Computed values

cubic perovskite PbSnO3 | r2SCAN | formation energy from the elements -1.55 eV per atom
In5NAs4 in I-4m2, tetragonal | PBEsol | formation energy from the elements -0.05 eV per atom
AuCdSb in F-43m | PET-OMat-S (machine-learned potential) | formation energy from the elements -0.04 eV per atom
InScO3 in P3m1 | LDA | formation energy from the elements -2.83 eV per atom
LiNa2CuSe2 in P-6m2, hexagonal | PBE+SOC (remark: doubtful: it includes the strain energy of another functional's geometry) | formation energy from the elements -0.86 eV per atom
ordered CsBr0.5Cl0.5 in P4/mmm, tetragonal | PBEsol | formation energy from the elements -1.96 eV per atom
Al3B5N8 in P3m1, trigonal | PET-MAD-S 1.6 (machine-learned potential) (remark: doubtful: it includes the strain energy of another functional's geometry) | formation energy from the elements -0.67 eV per atom
Ag4CrF7 in F-43m, cubic | PBE+U | formation energy from the elements -1.80 eV per atom
CdSnO2 in P4mm, tetragonal | MACE-MPA-0 (machine-learned potential) (remark: doubtful: it includes the strain energy of another functional's geometry) | formation energy from the elements -1.11 eV per atom
AgCuHg in Imma, orthorhombic | MACE-MPA-0 (machine-learned potential) | formation energy from the elements 0.15 eV per atom
LiCuO2 in P3m1 | PBEsol | formation energy from the elements -0.99 eV per atom
ordered W0.25Mo0.75Te2 in Pmm2, orthorhombic | rev-vdW-DF2 | formation energy from the elements -0.21 eV per atom
TaCu5 in R-3c | r2SCAN | formation energy from the elements 0.17 eV per atom
BaPbZr2O6 in I4mm, tetragonal | PBEsol | formation energy from the elements -2.99 eV per atom
LiAgAu2Cl8 in P-1, triclinic | SevenNet-0+D3(BJ) (machine-learned potential) | formation energy from the elements -0.71 eV per atom
TaVCN in R3m, rhombohedral | WC (remark: doubtful: it includes the strain energy of another functional's geometry) | formation energy from the elements -0.89 eV per atom
As2Sb2SeTe5 in Cm | PET-OMAD-S (machine-learned potential) | formation energy from the elements -0.08 eV per atom
RuIr2Ni in P3m1, trigonal | PBE (remark: doubtful: it includes the strain energy of another functional's geometry) | formation energy from the elements 0.08 eV per atom
ZrNbN2 in P-3m1 | PBE | formation energy from the elements -1.37 eV per atom
ZrNbSi4 in F222 | PBE (remark: doubtful: it includes the strain energy of another functional's geometry) | formation energy from the elements -0.55 eV per atom
Sn2Ge3Se5 in C2/m | PET-OMat-S (machine-learned potential) | formation energy from the elements -0.29 eV per atom
CaSn2Sb2 in P-3m1, trigonal | PET-OMAD-S (machine-learned potential) | formation energy from the elements -0.28 eV per atom
CuAlTe2 in Amm2, orthorhombic | AM05 (remark: doubtful: it includes the strain energy of another functional's geometry) | formation energy from the elements -0.03 eV per atom
CoPtNi2Si4 in P21/m | SevenNet-0 (machine-learned potential) | formation energy from the elements -0.57 eV per atom
Ga6S7 in P21/m | PBE (remark: doubtful: it includes the strain energy of another functional's geometry) | formation energy from the elements -0.53 eV per atom
RbO4I in F-43m | PBEsol (remark: doubtful: it includes the strain energy of another functional's geometry) | formation energy from the elements -0.55 eV per atom
ordered GaP0.5As0.5 in Ima2, orthorhombic | r2SCAN+D3(BJ) (remark: doubtful: it includes the strain energy of another functional's geometry) | formation energy from the elements -0.47 eV per atom
BaBSiH in P3m1 | PBEsol | formation energy from the elements -0.20 eV per atom
theta-Al2Cu | LDA (remark: doubtful: it includes the strain energy of another functional's geometry) | formation energy from the elements -0.19 eV per atom; vs lab value: formation enthalpy = -40.2 kJ/mol, or -0.139 eV/atom (θ)
NiCoN2Cl2 in Amm2, orthorhombic | rev-vdW-DF2 (remark: not the ground state) | formation energy from the elements 0.22 eV per atom
Sn4ZrGe5 in R3m | PBEsol | formation energy from the elements 0.16 eV per atom
Mg2Bi2Te5 in P-3m1, trigonal | rVV10 | formation energy from the elements -0.38 eV per atom